TiSn₂Se₆ [No. 148] was studied in OFR2 (remark: doubtful: it includes the strain energy of another functional's geometry), where its formation energy from the elements equals -0.61 eV per atom. CoPdCu₄Zn₆ [No. 139] was studied in PBEsol, where its formation energy from the elements equals -0.14 eV per atom.